DFT (r2SCAN) gives Hf3Ni4Sb4 in No. 121 a computed E_g (direct) of 1.14 eV and a computed fundamental gap including spin–orbit effects of 0.77 eV.
DFT (r2SCAN) gives LaMgRuIn3 in No. 51 an interband contribution to ε_2 at 3 eV of 15 and an interband contribution to ε_2 at 5 eV of 7.0.
DFT (r2SCAN) predicts that Na3Nd(BO3)2 in No. 14 has an elastic stiffness constant C46 of -6.3 GPa.
DFT (r2SCAN) predicts that LiLaBiH in No. 129 has a VB1–VB2 splitting of 0.34 eV.
r²SCAN+U predicts that Na2SrCoO4 in I-4 has an average spin moment per Co atom including induced moments of 3 μB.
r²SCAN+rVV10 shifted to the HSE06 gap gives RbCdInCl6 in No. 149 a n_o(589 nm) of 1.72 and a c-axis refractive index at 589 nm of 1.71.
r²SCAN+rVV10 shifted to the HSE06 gap gives ordered LiSr0.5Ca0.5Sb in No. 164 a zero-frequency electronic refractive index of 2.95, an optical dielectric constant of 8.70, a refractive index at 589 nm of 3.57, a birefringence in the long-wavelength limit of 0.150, a Δn at 589 nm of 0.066 and a photon energy hν at the 1 per micron onset of direct absorption of 1.68 eV.
DFT (r2SCAN) gives SrAg2SnSi in No. 107 a mean imaginary dielectric constant ε₂ due to interband transitions at wavelengths of 800 to 2500 nm of 15.
DFT (r2SCAN) predicts that NdCoSb2 in P4/nmm (remark: 4f moments left out) has a volume dependence of the magnetic moment, ∂ln m/∂ln V of 1.14 and an incompressibility K of 73.0 GPa.
r²SCAN+rVV10 gives ordered Ga0.5Al0.5Te in No. 187 a magnitude of the Al quadrupole coupling constant of 11.9 MHz and a frequency of the uppermost Al NQR line of 3.57 MHz.
hybrid DFT (HSE06) gives Na2Nb2MoS6 in No. 155 a computed E_gap of 1.50 eV.
r²SCAN+rVV10 predicts that RbBiZnSe3 in P21/m has a volume of 30.7 Å3/atom.